Simulation summary

When Ba2PbTi3O9 (P3m1) is calculated with HSE03, the calculated E_gap is 3.61 eV. When the (10-11) surface of NaHg2 (P6/mmm) (10.7 Å film) is calculated with r2SCAN+D4+SOC, the calculated E_gap is 0.00 eV. In experiments on bulk NaHg2 (hexagonal, P6/mmm), the band gap is 0 eV (a metal, no gap). We ran HSE06@PBE on Li4Cd2SiGeO8 (Pm) and found that its calculated E_gap is 4.31 eV. We ran HSE06@PBE on Si3GeSn2 (Imm2) and found that its calculated E_gap is 0.74 eV.